Computed values

[r2SCAN ΔSCF on r2SCAN+rVV10 geometries] clean m-HfO2(-111), surface Hf atom (bonded to 6 O, and to N of the adsorbate; 0.9 Å below the adsorbate-free surface's top heavy atom) beside reacted SiMe2(NMe2)2 (split into C4H12NSi (on Hf and O) and C2H6N (on Hf)), 0.76 nm⁻² coverage (remark: its lab check passed, but had no case like this; its calibration, in a metal, may not carry over; other products may be lower; less sure for a transition metal in a compound): hafnium 4f7/2 ionisation energy referred to the adsorbate-free surface's vacuum level after calibration against a single measured line = 21.84 eV